DFT results

formula & system & method & result \\
\hline
BN & N PKA, hexagonal BN structure, atom with 3 B neighbours, 192 atoms at 0 K, lattice from r2SCAN+rVV10, recoil direction [-0.1 -0.52 0.62 1] (77° from a bond), passing 1.2 Å from the B atom 3.0 Å along the path, one run with a 24.8 eV recoil & r2SCAN molecular dynamics & time to peak potential energy 52.4 fs; recoil atom displacement at peak potential energy 3.14 Å; minimum B–B pair separation r$_{min}$ attained in the simulation box 2.01 Å; closest approach between any boron atom and any nitrogen atom in the cell 1.19 Å; minimum N–N pair separation r$_{min}$ attained in the simulation box 1.33 Å \\
aluminum fluoride AlF$_{3}$ & Al PKA, α-AlF$_{3}$ structure, struck atom bonded to 6 F, 176-atom cell, T = 0 K, recoil along [-0.28 1 -0.72 -0.28] (four-index hexagonal axes), 24° off the nearest bond vector, passing 0.8 Å from the F atom 1.6 Å ahead, one 74 eV recoil run & r2SCAN molecular dynamics & time to peak potential energy 76.8 fs; recoil atom displacement at peak potential energy 4.28 Å; minimum Al–Al pair separation r$_{min}$ attained in the simulation box 2.01 Å; closest approach between any aluminum atom and any fluorine atom in the cell 1.09 Å; minimum F–F pair separation r$_{min}$ attained in the simulation box 1.69 Å \\